[DFT (PBEsol)] Nb₂Mo₃ (space group R-3m), neutral niobium vacancy, 35-atom supercell, Nb-rich conditions: formation energy E_f = 4.2 eV